Computed values

Calculations on Hf substituting for Ti (site 2 of 2) in Ti2CoNiSi2 (Pmn21) (25% Hf) with MS2 yield an average DOS within approximately ±0.4 eV of the Fermi level of 0.602 states/eV per atom.